Computed values

the gas-phase ligand exchange Ir(acac)(CO)2 + TiCl4 → IrCl(CO)2 + Ti(acac)Cl3, acac: acetylacetonate by ωB97M-V//ωB97X-D3(BJ) (remark: not checked against measurements) -> heat of reaction ΔH at 298 K 58.2 kJ/mol, Gibbs free energy of the products relative to the reactants at 100 °C and 1 bar 46.3 kJ/mol, Gibbs free energy of the products relative to the reactants at 200 °C and 1 bar 43.5 kJ/mol, Gibbs free energy of the products relative to the reactants at 300 °C and 1 bar 40.6 kJ/mol, Gibbs free energy of the products relative to the reactants at 400 °C and 1 bar 37.8 kJ/mol
gas-phase ligand exchange SiH3N(CH3)2 + Si(CH3)3(N(CH3)2) → SiH2(N(CH3)2)2 + SiH(CH3)3 by r2SCAN-D4//ωB97X-D3(BJ) (remark: not checked against measurements) -> heat of reaction ΔH at 298 K -14.3 kJ/mol
gas-phase reaction of platinum acetylacetonate, Pt(acac)2, with atomic chlorine to form Pt(CH<sub>3</sub>C(O)CHC(CH<sub>2</sub>)O)(acac) and HCl, acac: acetylacetonate by PW6B95-D3(BJ)//ωB97X-D3(BJ) (remark: the same calculation in ωB97M-V missed its lab check on transition metals' reaction enthalpies) -> heat of reaction ΔH at 298 K -42.1 kJ/mol
gas-phase ligand exchange Cu(acac)2 + AlI3 → Cu(acac)I + Al(acac)I2, acac: acetylacetonate by PW6B95-D3(BJ)//ωB97X-D3(BJ) (remark: not checked against measurements) -> heat of reaction ΔH at 298 K -145.5 kJ/mol
homogeneous gas reaction in which W(CH<sub>3</sub>)<sub>6</sub> and BH<sub>3</sub> swap ligands to yield WH(CH<sub>3</sub>)<sub>5</sub> and BH<sub>2</sub>CH<sub>3</sub> by r2SCAN-D4//ωB97X-D3(BJ) (remark: not checked against measurements) -> heat of reaction ΔH at 298 K -63.7 kJ/mol
gas-phase ligand exchange W((CH3)3CN)2(N(CH3)2)2 + SiH2Cl2 → W((CH3)3CN)2(N(CH3)2)Cl + SiH2ClN(CH3)2 by PBE0-D3(BJ)//ωB97X-D3(BJ) (remark: not checked against measurements) -> heat of reaction ΔH at 298 K -47.2 kJ/mol
homogeneous gas reaction in which WOF<sub>4</sub> and SiH<sub>2</sub>I<sub>2</sub> swap ligands to yield WOF<sub>3</sub>I and SiH<sub>2</sub>FI by PBE0-D3(BJ)//ωB97X-D3(BJ) (remark: not checked against measurements) -> heat of reaction ΔH at 298 K -12.2 kJ/mol
the gas-phase silylation Ta(N(CH3)2)5 + SiH2Cl2 → Ta(N(CH3)2)4(SiHCl2) + HN(CH3)2 by ωB97M-V//ωB97X-D3(BJ) (remark: not checked against measurements) -> heat of reaction ΔH at 298 K 43.8 kJ/mol, Gibbs free energy of the products relative to the reactants at 100 °C and 1 bar 39.7 kJ/mol, Gibbs free energy of the products relative to the reactants at 200 °C and 1 bar 39.4 kJ/mol, Gibbs free energy of the products relative to the reactants at 300 °C and 1 bar 39.2 kJ/mol, Gibbs free energy of the products relative to the reactants at 400 °C and 1 bar 39.2 kJ/mol
gas-phase reaction MoO<sub>2</sub>(acac)2 + N<sub>2</sub>H<sub>4</sub> ⟶ MoO(NH<sub>2</sub>NH)(acac)2(OH), an addition, acac: acetylacetonate by r2SCAN-D4//ωB97X-D3(BJ) (remark: not checked against measurements) -> heat of reaction ΔH at 298 K -17.6 kJ/mol
homogeneous gas reaction in which CuCl and Ga(CH<sub>3</sub>)<sub>3</sub> swap ligands to yield Cu(CH<sub>3</sub>) and Ga(CH<sub>3</sub>)<sub>2</sub>Cl by r2SCAN-D4//ωB97X-D3(BJ) (remark: not checked against measurements) -> heat of reaction ΔH at 298 K -25.0 kJ/mol
gas-phase ligand exchange AlH(CH3)2 + Al(N(CH3)2)3 → Al(N(CH3)2)(CH3)2 + AlH(N(CH3)2)2 by r2SCAN-D4//ωB97X-D3(BJ) (remark: not checked against measurements) -> heat of reaction ΔH at 298 K -21.5 kJ/mol
protonolysis reaction W(CH<sub>3</sub>O)<sub>2</sub>Br<sub>3</sub>(g) + CH<sub>3</sub>OH(g) → W(CH<sub>3</sub>O)<sub>3</sub>Br<sub>2</sub>(g) + HBr(g) by PBE0-D3(BJ)//ωB97X-D3(BJ) (remark: the same calculation in ωB97M-V missed its lab check on transition metals' reaction enthalpies; strong spin-orbit coupling is left out) -> heat of reaction ΔH at 298 K 18.8 kJ/mol
the gas-phase ligand exchange RhF6 + TiCl4 → RhClF5 + TiCl3F by CCSD(T)//ωB97X-D3(BJ) (remark: not checked against measurements) -> heat of reaction ΔH at 298 K -59.8 kJ/mol
the gas-phase ligand exchange MoBr4 + SiCl4 → MoBr3Cl + SiBrCl3 by ωB97M-V//ωB97X-D3(BJ) (remark: not checked against measurements) -> heat of reaction ΔH at 298 K 13.5 kJ/mol, Gibbs free energy of the products relative to the reactants at 100 °C and 1 bar 3.5 kJ/mol, Gibbs free energy of the products relative to the reactants at 200 °C and 1 bar 0.6 kJ/mol, Gibbs free energy of the products relative to the reactants at 300 °C and 1 bar -2.2 kJ/mol, Gibbs free energy of the products relative to the reactants at 400 °C and 1 bar -5.0 kJ/mol
insertion reaction Ga(CH<sub>3</sub>)<sub>3</sub> + GeH<sub>2</sub> → Ga(GeH<sub>2</sub>CH<sub>3</sub>)(CH<sub>3</sub>)<sub>2</sub> in the gas phase by PW6B95-D3(BJ)//ωB97X-D3(BJ) -> heat of reaction ΔH at 298 K -182.8 kJ/mol
protonolysis reaction TaH(CH<sub>3</sub>O)<sub>4</sub>(g) + H<sub>2</sub>(g) → TaH<sub>2</sub>(CH<sub>3</sub>O)<sub>3</sub>(g) + CH<sub>3</sub>OH(g) by PW6B95-D3(BJ)//ωB97X-D3(BJ) (remark: the same calculation in ωB97M-V missed its lab check on transition metals' reaction enthalpies) -> heat of reaction ΔH at 298 K 141.5 kJ/mol
protonolysis reaction Ni(CH<sub>3</sub>O)Cl(g) + CH<sub>3</sub>OH(g) → Ni(CH<sub>3</sub>O)<sub>2</sub>(g) + HCl(g) by r2SCAN-D4//ωB97X-D3(BJ) (remark: the same calculation in ωB97M-V missed its lab check on transition metals' reaction enthalpies) -> heat of reaction ΔH at 298 K 66.4 kJ/mol
the gas-phase ligand exchange SiH2ClCH3 + SiH4 → SiH3Cl + SiH3CH3 by PBE0-D3(BJ)//ωB97X-D3(BJ) (remark: not checked against measurements) -> heat of reaction ΔH at 298 K 11.5 kJ/mol
homogeneous gas-phase silylation step NbI<sub>5</sub> + SiH<sub>2</sub>Cl<sub>2</sub> → Nb(SiHCl<sub>2</sub>)I<sub>4</sub> + HI by ωB97M-V//ωB97X-D3(BJ) (remark: not checked against measurements; an atom bridges the metal and another atom in the product) -> heat of reaction ΔH at 298 K 63.2 kJ/mol, Gibbs free energy of the products relative to the reactants at 100 °C and 1 bar 69.6 kJ/mol, Gibbs free energy of the products relative to the reactants at 200 °C and 1 bar 71.6 kJ/mol, Gibbs free energy of the products relative to the reactants at 300 °C and 1 bar 73.5 kJ/mol, Gibbs free energy of the products relative to the reactants at 400 °C and 1 bar 75.3 kJ/mol
vapor-phase conversion of HfCl₄ to Hf(CH₃N(CH₃)NH)Cl₃ by protonolysis with (CH₃)₂NNH₂ (byproduct HCl) by CCSD(T)//ωB97X-D3(BJ) (remark: the same calculation in ωB97M-V missed its lab check on transition metals' reaction enthalpies) -> heat of reaction ΔH at 298 K 0.1 kJ/mol
the gas-phase reaction Ru(cyclo[CHCHCHCHN])(EtCp) + SiH(OSiH3)3 → RuH(cyclo[CHCHCHCHN]) + Si(OSiH3)3(cyclo[C(CH2CH3)CHCHCHCH]), second reactant: a molecular model of a hydride; surface modeled: silica by PW6B95-D3(BJ)//ωB97X-D3(BJ) (remark: not checked against measurements) -> heat of reaction ΔH at 298 K 344.9 kJ/mol
gas-phase oxidative addition Ru(Me-amd)2(CO) + CH4 → RuH(Me-amd)2(CH3)(CO), Me-amd: N,N'-dimethylacetamidinate by r2SCAN-D4//ωB97X-D3(BJ) (remark: the same calculation in ωB97M-V missed its lab check on transition metals' reaction enthalpies; a species has a lower, rearranged form; the path may end in a higher isomer of the product) -> heat of reaction ΔH at 298 K 61.7 kJ/mol
the gas-phase protolysis Hf(OH)F3 + H2O → Hf(OH)2F2 + HF by r2SCAN-D4//ωB97X-D3(BJ) (remark: the same calculation in ωB97M-V missed its lab check on transition metals' reaction enthalpies) -> heat of reaction ΔH at 298 K 49.7 kJ/mol
gas-phase reaction CoCp2 + Si(OCH3)(OSiH3)3 → Co(CH3O)Cp + Si(OSiH3)3(cyclo[CHCHCHCHCH]), second reactant: a molecular model of a methoxy group; surface modeled: silica by r2SCAN-D4//ωB97X-D3(BJ) (remark: not checked against measurements) -> heat of reaction ΔH at 298 K 212.3 kJ/mol
the gas-phase ligand exchange MoBr4 + BCl3 → MoBr3Cl + BBrCl2 by ωB97M-V//ωB97X-D3(BJ) (remark: not checked against measurements) -> heat of reaction ΔH at 298 K 18.2 kJ/mol, Gibbs free energy of the products relative to the reactants at 100 °C and 1 bar 8.9 kJ/mol, Gibbs free energy of the products relative to the reactants at 200 °C and 1 bar 6.2 kJ/mol, Gibbs free energy of the products relative to the reactants at 300 °C and 1 bar 3.5 kJ/mol, Gibbs free energy of the products relative to the reactants at 400 °C and 1 bar 0.7 kJ/mol
gas-phase reaction Al(CH<sub>3</sub>CH(CH<sub>3</sub>)O)(CH<sub>3</sub>)<sub>2</sub> + PH<sub>3</sub> → Al(CH<sub>3</sub>CH(CH<sub>3</sub>)O)(CH<sub>3</sub>)(PH<sub>2</sub>) + CH<sub>4</sub> by PW6B95-D3(BJ)//ωB97X-D3(BJ) -> heat of reaction ΔH at 298 K -51.7 kJ/mol
gas-phase ligand exchange Ni(CH2CHCH2)Cp + Al(C2H5)3 → Ni(C2H5)Cp + Al(CH2CHCH2)(C2H5)2 by ωB97M-V//ωB97X-D3(BJ) (remark: not checked against measurements) -> heat of reaction ΔH at 298 K 80.2 kJ/mol, Gibbs free energy of the products relative to the reactants at 100 °C and 1 bar 79.7 kJ/mol, Gibbs free energy of the products relative to the reactants at 200 °C and 1 bar 78.9 kJ/mol, Gibbs free energy of the products relative to the reactants at 300 °C and 1 bar 77.9 kJ/mol, Gibbs free energy of the products relative to the reactants at 400 °C and 1 bar 76.9 kJ/mol
protonolysis reaction SiI(OCH<sub>3</sub>)<sub>3</sub>(g) + HI(g) → SiI<sub>2</sub>(OCH<sub>3</sub>)<sub>2</sub>(g) + CH<sub>3</sub>OH(g) by CCSD(T)//ωB97X-D3(BJ) -> heat of reaction ΔH at 298 K 43.3 kJ/mol
homogeneous gas reaction in which WOCl<sub>4</sub> and GeH<sub>4</sub> swap ligands to yield WH(O)Cl<sub>3</sub> and GeH<sub>3</sub>Cl by PBE0-D3(BJ)//ωB97X-D3(BJ) (remark: not checked against measurements) -> heat of reaction ΔH at 298 K 12.0 kJ/mol
protonolysis reaction Rh(CH<sub>3</sub>O)<sub>2</sub>Cl(g) + CH<sub>3</sub>OH(g) → Rh(CH<sub>3</sub>O)<sub>3</sub>(g) + HCl(g) by PW6B95-D3(BJ)//ωB97X-D3(BJ) (remark: the same calculation in ωB97M-V missed its lab check on transition metals' reaction enthalpies) -> heat of reaction ΔH at 298 K 59.1 kJ/mol
protonolysis reaction Rh(NH<sub>2</sub>)<sub>2</sub>Cl(g) + NH<sub>3</sub>(g) → Rh(NH<sub>2</sub>)<sub>3</sub>(g) + HCl(g) by CCSD(T)//ωB97X-D3(BJ) (remark: the same calculation in ωB97M-V missed its lab check on transition metals' reaction enthalpies) -> heat of reaction ΔH at 298 K 53.4 kJ/mol
gas-phase protolysis Nb((CH3)3CN)(N(CH3)2)3 + (CH3)2NNH2 → Nb(CH3N(CH3)NH)((CH3)3CN)(N(CH3)2)2 + HN(CH3)2 by r2SCAN-D4//ωB97X-D3(BJ) (remark: the same calculation in ωB97M-V missed its lab check on transition metals' reaction enthalpies) -> heat of reaction ΔH at 298 K -32.1 kJ/mol